an N vacancy near the interface of SiO2 on the polar faces of GaN (5.9 Å into the GaN from interface 2, the N face, (000-1), of GaN against SiO2, at a site bonded to 4 Ga) was studied in HISS (remark: one site in one model; shallow levels aren't counted), where its preferred charge state in the p-type limit (Fermi level at the GaN VBM) equals 3 e and its q(EF = E_CBM), GaN equals -1 e.
Within HISS, an N dangling bond (backed by three Ga) near the interface of Al2O3 on GaN(0001) (1.2 Å into the GaN from interface 2, the N face, (000-1), of GaN against Al2O3) (remark: one site in one model; shallow levels aren't counted) is found to have a preferred charge state in the p-type limit (Fermi level at the GaN VBM) of 0.00 e and a q(EF = E_CBM), GaN of -1 e.
an N vacancy near the Si3N4/GaN interface, polar faces of GaN (amorphous Si3N4 on GaN(000-1) (N face), interface no. 2, 1.4 Å from the interface into the Si3N4, site with 3 Si nearest neighbours) was studied in DFT (r2SCAN) (remark: one site in one model; shallow levels aren't counted), where its preferred charge state in the p-type limit (Fermi level at the GaN VBM) equals 1 e and its q(EF = E_CBM), GaN equals -1 e.